First-principles data

DFT-r2SCAN run on BeCN2 (space group No. 119) finished: frequency of the lowest Γ-point optical mode (negative values denote imaginary frequencies) = 366.2 cm-1
DFT-PBEsol run on Cr-Ir compound CrIr3 (space group No. 221), (110) biaxial strain, ε = +1.5% finished: frequency of the lowest Γ-point optical mode (negative values denote imaginary frequencies) = 113.7 cm-1
PET-OMat-S (machine-learned potential) run on Mg-Au-Ga compound MgAu2Ga (space group No. 123) finished: frequency of the lowest Γ-point optical mode (negative values denote imaginary frequencies) = 19.47 cm-1
DFT-PBEsol run on sodium scandium bismuth oxide NaSc2BiO6 (space group No. 146), at p = 4 GPa finished: frequency of the lowest Γ-point optical mode (negative values denote imaginary frequencies) = 150.6 cm-1